{"formula": "formation of the GeBr2⁺/I⁻ ion pair in electron collisions with free GeBr2I molecules", "xc": "r2SCAN-D4//ωB97X-D3(BJ)", "remark": "not checked against measurements", "0 K thermochemical limit for the reaction [eV]": 7.58}
{"formula": "gas-phase ion-pair formation e⁻ + RhCp(NCMe) → Rh(NCMe)⁺ (rearranged) + Cp⁻ + e⁻", "case": "NCMe: acetonitrile", "xc": "PBE0-D3(BJ)//ωB97X-D3(BJ)", "remark": "not checked against measurements", "0 K thermochemical limit for the reaction [eV]": 7.52}
{"formula": "O⁺ fragment ion production via e⁻ + MoO2(NH2) → MoO(NH2) + O⁺ + 2e⁻ in the gas phase", "xc": "r2SCAN-D4//ωB97X-D3(BJ)", "remark": "not checked against measurements", "0 K thermochemical limit for the reaction [eV]": 20.47}
{"formula": "the gas-phase dissociative ionization e⁻ + YH3 → YH2⁺ + H + 2 e⁻", "xc": "PBE0-D3(BJ)//ωB97X-D3(BJ)", "remark": "not checked against measurements", "0 K thermochemical limit for the reaction [eV]": 9.11}
{"formula": "the gas-phase dissociative ionization e⁻ + SiH2(NH2) → SiH2 + NH2⁺ + 2 e⁻", "xc": "PBE0-D3(BJ)//ωB97X-D3(BJ)", "remark": "not checked against measurements", "0 K thermochemical limit for the reaction [eV]": 14.67}
{"formula": "electron-impact fragmentation of SeCl(SH) gas into the positive ion SeCl⁺ and the negative ion SH⁻", "xc": "r2SCAN-D4//ωB97X-D3(BJ)", "remark": "not checked against measurements", "0 K thermochemical limit for the reaction [eV]": 9.44}
{"formula": "the gas-phase dissociative ionization e⁻ + Ru(C2Me2)(CO)4 → Ru(CO)4 + MeC≡CMe⁺ + 2 e⁻", "case": "C2Me2: 2-butyne", "xc": "PBE0-D3(BJ)//ωB97X-D3(BJ)", "remark": "not checked against measurements", "0 K thermochemical limit for the reaction [eV]": 10.22}
{"formula": "dissociative electron attachment to gas-phase ZnClI yielding ZnI⁻ + Cl", "xc": "PBE0-D3(BJ)//ωB97X-D3(BJ)", "remark": "not checked against measurements", "0 K thermochemical limit for the reaction [eV]": 2.01}
{"formula": "gas-phase dissociative electron attachment e⁻ + BMe2Br → BMe2 + Br⁻", "xc": "PBE0-D3(BJ)//ωB97X-D3(BJ)", "remark": "not checked against measurements", "0 K thermochemical limit for the reaction [eV]": 1.25}
{"formula": "gas-phase dissociative ionization e⁻ + SiMe(OH)2 → SiMe(OH) + OH⁺ + 2 e⁻", "xc": "CCSD(T)//ωB97X-D3(BJ)", "remark": "not checked against measurements", "0 K thermochemical limit for the reaction [eV]": 16.82}
{"formula": "gas-phase dissociative electron attachment e⁻ + HfPh(OMe)3 → HfPh(OMe)2⁻ + OCH3", "xc": "PBE0-D3(BJ)//ωB97X-D3(BJ)", "remark": "not checked against measurements", "0 K thermochemical limit for the reaction [eV]": 4.79}
{"formula": "gas-phase dissociative ionization e⁻ + SiH2(OMe) → SiH(OMe) + H⁺ + 2 e⁻", "xc": "CCSD(T)//ωB97X-D3(BJ)", "remark": "not checked against measurements", "0 K thermochemical limit for the reaction [eV]": 15.89}
{"formula": "formation of the SeF⁺/H⁻ ion pair in electron collisions with free SeHF molecules", "xc": "CCSD(T)//ωB97X-D3(BJ)", "remark": "not checked against measurements", "0 K thermochemical limit for the reaction [eV]": 12.12}
{"formula": "formation of the MoF4⁺/H⁻ ion pair in electron collisions with free MoHF4 molecules", "xc": "ωB97M-V//ωB97X-D3(BJ)", "remark": "not checked against measurements", "0 K thermochemical limit for the reaction [eV]": 10.54}
{"formula": "Bi⁻ + NH2 channel in DEA to Bi(NH2) in the gas phase", "xc": "ωB97M-V//ωB97X-D3(BJ)", "remark": "not checked against measurements", "0 K thermochemical limit for the reaction [eV]": 0.93}
{"formula": "formation of the CF2⁺/I⁻ ion pair in electron collisions with free CF2I molecules", "xc": "B2GP-PLYP-D3(BJ)//ωB97X-D3(BJ)", "remark": "not checked against measurements", "0 K thermochemical limit for the reaction [eV]": 9.15}
{"formula": "the gas-phase dissociative ionization e⁻ + TaO(OH)3 → TaO(OH)2 + OH⁺ + 2 e⁻", "xc": "CCSD(T)//ωB97X-D3(BJ)", "remark": "not checked against measurements", "0 K thermochemical limit for the reaction [eV]": 18.41}
{"formula": "gas-phase dissociative electron attachment e⁻ + IrCp(NCMe) → Ir(NCMe)⁻ (as loosely held pieces) + Cp", "case": "NCMe: acetonitrile", "xc": "ωB97M-V//ωB97X-D3(BJ)", "remark": "not checked against measurements", "0 K thermochemical limit for the reaction [eV]": 2.66}
{"formula": "gas-phase dissociative electron attachment e⁻ + PbMe2 → PbMe⁻ + CH3", "xc": "B2GP-PLYP-D3(BJ)//ωB97X-D3(BJ)", "remark": "not checked against measurements", "0 K thermochemical limit for the reaction [eV]": 1.23}
{"formula": "gas-phase dissociative ionization e⁻ + ScCl2(NEtMe) → ScCl2 + NEtMe⁺ (rearranged) + 2 e⁻", "xc": "r2SCAN-D4//ωB97X-D3(BJ)", "remark": "not checked against measurements", "0 K thermochemical limit for the reaction [eV]": 9.15}
{"formula": "the gas-phase dissociative electron attachment e⁻ + SiF(NHMe) → SiF⁻ + NHMe", "xc": "B2GP-PLYP-D3(BJ)//ωB97X-D3(BJ)", "remark": "not checked against measurements", "0 K thermochemical limit for the reaction [eV]": 3.61}
{"formula": "dissociative attachment process e + TiCl2Br → Br⁻ + TiCl2 in the gas phase", "xc": "r2SCAN-D4//ωB97X-D3(BJ)", "remark": "not checked against measurements", "0 K thermochemical limit for the reaction [eV]": 0.73}
{"formula": "the gas-phase ion-pair formation e⁻ + WCl5(C2H4) → WCl4(C2H4)⁺ + Cl⁻ + e⁻", "xc": "ωB97M-V//ωB97X-D3(BJ)", "remark": "not checked against measurements", "0 K thermochemical limit for the reaction [eV]": 6.96}
{"formula": "gas-phase dissociative electron attachment e⁻ + MoCp2F2 → MoCp2F + F⁻", "xc": "r2SCAN-D4//ωB97X-D3(BJ)", "remark": "not checked against measurements", "0 K thermochemical limit for the reaction [eV]": 0.85}
{"formula": "process e⁻ + YO(OH) → YO⁻ + OH (DEA, gas phase)", "xc": "ωB97M-V//ωB97X-D3(BJ)", "remark": "not checked against measurements", "0 K thermochemical limit for the reaction [eV]": 3.34}
{"formula": "process e⁻ + Mo(C2H4)(CO)5 → Mo(C2H4)(CO)4⁻ + CO (DEA, gas phase)", "xc": "B2GP-PLYP-D3(BJ)//ωB97X-D3(BJ)", "remark": "not checked against measurements", "0 K thermochemical limit for the reaction [eV]": -0.10}
{"formula": "the gas-phase dissociative electron attachment e⁻ + LaH(OMe)2 → LaH(OMe)⁻ + OCH3", "xc": "B2GP-PLYP-D3(BJ)//ωB97X-D3(BJ)", "remark": "not checked against measurements", "0 K thermochemical limit for the reaction [eV]": 4.13}
{"formula": "dissociative ionization of gas-phase TeCl2 by electron impact to give TeCl⁺ + Cl + 2e⁻", "xc": "CCSD(T)//ωB97X-D3(BJ)", "remark": "not checked against measurements", "0 K thermochemical limit for the reaction [eV]": 11.35}
{"formula": "gas-phase dissociative ionization e⁻ + RhCp(PMe3) → Rh(PMe3) + Cp⁺ + 2 e⁻", "xc": "r2SCAN-D4//ωB97X-D3(BJ)", "remark": "not checked against measurements; a ground state's spin is unsure", "0 K thermochemical limit for the reaction [eV]": 11.26}
{"formula": "gas-phase dissociative ionization e⁻ + InMe(nPr) → In(nPr)⁺ + CH3 + 2 e⁻", "xc": "CCSD(T)//ωB97X-D3(BJ)", "remark": "not checked against measurements", "0 K thermochemical limit for the reaction [eV]": 8.04}
{"formula": "the gas-phase ion-pair formation e⁻ + Hmmp → CH3OCH2C(CH3)OH⁺ + CH3⁻ + e⁻", "case": "parent molecule: 1-methoxy-2-methyl-2-propanol", "xc": "CCSD(T)//ωB97X-D3(BJ)", "remark": "not checked against measurements", "0 K thermochemical limit for the reaction [eV]": 9.57}
{"formula": "dissociative electron attachment to gas-phase MoF4Cl yielding MoF4⁻ + Cl", "xc": "r2SCAN-D4//ωB97X-D3(BJ)", "remark": "not checked against measurements", "0 K thermochemical limit for the reaction [eV]": 0.78}